DFT results

## monoclinic Au5Cu4Ga2(001) surface (C2/m, no. 12), 9.6 Å thick film
r2SCAN results
average nearest-neighbor distance: 2.583 Å
height difference between the highest and lowest nuclei in the film: 8.024 Å
minimum atomic pair distance r_min: 2.547 Å

## rhombohedral IrRh2CoAl4(11-20) surface (R-3m, no. 166), 4.2 Å thick film
HSE06 results
remark: doubtful: it includes the strain energy of another functional's geometry
specific surface energy: 2.00 J/m2

## tetragonal MgInGaTe4 (I-4, no. 82), neutral In-on-Ga antisite, supercell size: 35 atoms, reference: pure elements
LDA results
remark: doubtful: it includes the strain energy of another functional's geometry
formation energy E_f: -0.10 eV

## orthorhombic CaMg2S3(010) surface (Immm, no. 71), 5.4 Å thick film
PBEsol results
specific surface energy: 0.41 J/m2